compound & symmetry & theory & result \\
\hline
Y4ScTe5 & I4/mmm & r2SCAN+rVV10 & ħω_p (intraband, unscreened) 3.57 eV; minimum unscreened ħω_p over polarizations 1.26 eV; energy of the lowest plasmon mode 16.01 eV; negative of the ratio of the real to the imaginary part of the permittivity at 633 nm 0.02; solar absorptance α$_{s}$ (opaque) 53 %; visible light transmittance of a 10 nm film 71 % \\
MoTiP$_{2}$ & P-3m1, No. 164 & r2SCAN & ħω_p (intraband, unscreened) 3.43 eV; minimum unscreened ħω_p over polarizations 3.08 eV; energy of the lowest plasmon mode 21.39 eV; negative of the ratio of the real to the imaginary part of the permittivity at 633 nm 0.07; solar absorptance α$_{s}$ (opaque) 43 %; visible light transmittance of a 10 nm film 22 % \\
Zn$_{12}$AuCu$_{6}$ & R-3, No. 148 & r2SCAN & ħω_p (intraband, unscreened) 8.48 eV; minimum unscreened ħω_p over polarizations 8.33 eV; energy of the lowest plasmon mode 12.34 eV; negative of the ratio of the real to the imaginary part of the permittivity at 633 nm 0.85; solar absorptance α$_{s}$ (opaque) 21 %; visible light transmittance of a 10 nm film 21 % \\
IrMoNb$_{14}$ & P4/mmm, No. 123 & r2SCAN & ħω_p (intraband, unscreened) 6.84 eV; minimum unscreened ħω_p over polarizations 6.76 eV; energy of the lowest plasmon mode 11.39 eV; negative of the ratio of the real to the imaginary part of the permittivity at 633 nm 0.20; solar absorptance α$_{s}$ (opaque) 31 %; visible light transmittance of a 10 nm film 17 % \\
TaNb14Ge & P4/mmm & r2SCAN & ħω_p (intraband, unscreened) 5.59 eV; energy of the lowest plasmon mode 11.55 eV; negative of the ratio of the real to the imaginary part of the permittivity at 633 nm 0.43; solar absorptance α$_{s}$ (opaque) 33 %; visible light transmittance of a 10 nm film 22 %; bandwidth of hyperbolic dispersion 0.00 eV \\
HfRh3Ga2 & P-3m1 & r2SCAN & ħω_p (intraband, unscreened) 3.51 eV; minimum unscreened ħω_p over polarizations 2.72 eV; energy of the lowest plasmon mode 15.78 eV; solar absorptance α$_{s}$ (opaque) 52 %; visible light transmittance of a 10 nm film 30 %; bandwidth of hyperbolic dispersion 0.00 eV \\
Sn$_{2}$InSe$_{3}$ & I4/mmm, No. 139 & r2SCAN+rVV10 & ħω_p (intraband, unscreened) 3.39 eV; minimum unscreened ħω_p over polarizations 2.57 eV; energy of the lowest plasmon mode 15.17 eV; solar absorptance α$_{s}$ (opaque) 46 %; visible light transmittance of a 10 nm film 17 %; bandwidth of hyperbolic dispersion 0.02 eV \\
CoY$_{4}$B$_{14}$ & P4/mnc, No. 128 & r2SCAN & ħω_p (intraband, unscreened) 2.73 eV; minimum unscreened ħω_p over polarizations 2.59 eV; energy of the lowest plasmon mode 18.95 eV; solar absorptance α$_{s}$ (opaque) 52 %; visible light transmittance of a 10 nm film 38 %; bandwidth of hyperbolic dispersion 0.00 eV \\
semi-Heusler CuMnSb & - & r2SCAN & ħω_p (intraband, unscreened) 1.63 eV; energy of the lowest plasmon mode 14.73 eV; solar absorptance α$_{s}$ (opaque) 50 %; visible light transmittance of a 10 nm film 21 %; average interband ε₂ between 800 and 2500 nm 17 \\
MgZn4Ge & F-43m & r2SCAN & ħω_p (intraband, unscreened) 7.86 eV; energy of the lowest plasmon mode 13.42 eV; negative of the ratio of the real to the imaginary part of the permittivity at 633 nm 1.2; solar absorptance α$_{s}$ (opaque) 17 %; visible light transmittance of a 10 nm film 10 %; average interband ε₂ between 800 and 2500 nm 82 \\
RuNb$_{3}$ & Cmcm, No. 63 & r2SCAN & ħω_p (intraband, unscreened) 5.46 eV; minimum unscreened ħω_p over polarizations 5.30 eV; energy of the lowest plasmon mode 10.96 eV; negative of the ratio of the real to the imaginary part of the permittivity at 633 nm 0.28; solar absorptance α$_{s}$ (opaque) 31 %; visible light transmittance of a 10 nm film 12 % \\
AuRh$_{5}$Hf$_{2}$ & Pbam, No. 55 & r2SCAN & ħω_p (intraband, unscreened) 4.54 eV; minimum unscreened ħω_p over polarizations 4.14 eV; energy of the lowest plasmon mode 21.96 eV; solar absorptance α$_{s}$ (opaque) 42 %; visible light transmittance of a 10 nm film 23 %; bandwidth of hyperbolic dispersion 0.00 eV \\
AgFe$_{4}$Nb & F-43m, No. 216 & r2SCAN & ħω_p (intraband, unscreened) 3.48 eV; energy of the lowest plasmon mode 12.92 eV; negative of the ratio of the real to the imaginary part of the permittivity at 633 nm 0.02; solar absorptance α$_{s}$ (opaque) 39 %; visible light transmittance of a 10 nm film 19 %; average interband ε₂ between 800 and 2500 nm 51 \\
NiCaAs & P6$_{3}$/mmc, No. 194 & r2SCAN & ħω_p (intraband, unscreened) 4.53 eV; minimum unscreened ħω_p over polarizations 1.65 eV; energy of the lowest plasmon mode 2.96 eV; transparency bandwidth above the plasmon resonance 0.00 eV; negative of the ratio of the real to the imaginary part of the permittivity at 633 nm 0.37; solar absorptance α$_{s}$ (opaque) 49 % \\
ScCoC2 & P4/nmm & r2SCAN & ħω_p (intraband, unscreened) 2.81 eV; minimum unscreened ħω_p over polarizations 2.51 eV; energy of the lowest plasmon mode 8.70 eV; negative of the ratio of the real to the imaginary part of the permittivity at 633 nm 0.05; solar absorptance α$_{s}$ (opaque) 47 %; visible light transmittance of a 10 nm film 28 % \\
Mg2Ag5In5 & Pmmm & r2SCAN & ħω_p (intraband, unscreened) 6.38 eV; minimum unscreened ħω_p over polarizations 5.42 eV; energy of the lowest plasmon mode 9.62 eV; negative of the ratio of the real to the imaginary part of the permittivity at 633 nm 1.0; solar absorptance α$_{s}$ (opaque) 20 %; visible light transmittance of a 10 nm film 20 % \\